DFT results

| Formula | Symmetry | Case | Functional | Remark | Result |
|---|---|---|---|---|---|
| Rb₃NbSeSTe₂ | Cm, No. 8 | - | MS1 | - | direction-averaged hole mass mh (harmonic mean) 1.095 m₀; Rb₃NbSe₂Te₂–Rb₃NbS₂Te₂ mixing energy (Fmm2 endmembers as reference) -0.843 meV/atom |
| Zr₃Pd₃PtAs₄ | Cm, No. 8 | - | DFT-r2SCAN | - | direction-averaged hole mass mh (harmonic mean) 0.380 m₀; Zr₃Pt₄As₄–Zr₃Pd₄As₄ mixing energy (I-42m endmembers as reference) 0.049 meV/atom |
| Tl₂ZrBr₆ | C2/m, No. 12 | - | DFT (LDA) | - | direction-averaged hole mass mh (harmonic mean) 1.117 m₀ |
| W2MoS4Te2 | Cm | sheet, 1 layer | rev-vdW-DF2 | - | direction-averaged hole mass mh (harmonic mean) 8.313 m₀ |
| CsTaP₂O₈ | C2/m, No. 12 | - | r²SCAN+rVV10 | doubtful | direction-averaged hole mass mh (harmonic mean) 4.159 m₀ |
| InAl₃P₃Sb | R3m, No. 160 | - | DFT-r2SCAN | - | direction-averaged hole mass mh (harmonic mean) 0.281 m₀ |
| Ga₅AlP₄As₂ | Cm, No. 8 | - | DFT (LDA) | - | direction-averaged hole mass mh (harmonic mean) 0.179 m₀ |
| BiSb₃O₂S₄ | Cm, No. 8 | - | WC | doubtful | direction-averaged hole mass mh (harmonic mean) 0.768 m₀ |
| GaCl | C2/m, No. 12 | 2D sheet, thickness of 4 layers | r²SCAN+D4 | - | direction-averaged hole mass mh (harmonic mean) 0.113 m₀ |
| CsTlZn₂Sb₂ | P-3m1, No. 164 | - | PBEsol+U | - | direction-averaged hole mass mh (harmonic mean) 0.323 m₀ |
| AgCuGa₂Se₄ | Amm2, No. 38 | - | DFT-HSE06 | - | direction-averaged hole mass mh (harmonic mean) 0.264 m₀ |
| NiO2 | P63mc | sheet, 1 layer | r²SCAN+rVV10 | - | direction-averaged hole mass mh (harmonic mean) 3.474 m₀ |